DFT results

At the HSE06 level, cesium-site potassium in Cs2MoF6 (P-3m1, #164) (1 in 6) shows a net spin moment of the cell of 6 μB and a largest spin moment on one atom of 1.258 μB.

At the WC level, Mn substituting for Rh in CaAgRhH6 (F-43m) (1 in 4) shows a net spin moment of the cell of 2 μB and a largest spin moment on one atom of 1.932 μB.

According to PBEsol, a neutral missing germanium atom (site 2 of 2) in HfTiGe2O8 (P2, #3) (24-atom cell) has a net spin moment of the cell of 4 μB and a largest spin moment on one atom of 0.667 μB.

At the TASK level, lanthanum-site barium in LaScGeO5 (C2/c, #15) (1 in 4) shows a net spin moment of the cell of 1 μB and a largest spin moment on one atom of 0.726 μB.

According to MGGAC, Mn substituting for Pt in PtN2 (Pa-3) (12.5% Mn) has a net spin moment of the cell of 3.002 μB and a largest spin moment on one atom of 3.243 μB.

At the r2SCAN level, a neutral missing nitrogen atom (site 2 of 6) in GaAl5N6 (P3m1, #156) (48-atom cell) (remark: doubtful) shows a net spin moment of the cell of 0.125 μB and a largest spin moment on one atom of 0.009 μB.

At the SOGGA level, silicon-site vanadium (site 2 of 2) in SiO2 (Ibam, #72) (1 in 12) shows a net spin moment of the cell of 0.999 μB and a largest spin moment on one atom of 0.898 μB.

At the r2SCAN level, a neutral missing oxygen atom (next to 1 Mo and 1 V) in TiV2MoO10 (P4, #75) (28-atom cell) shows a net spin moment of the cell of 2 μB.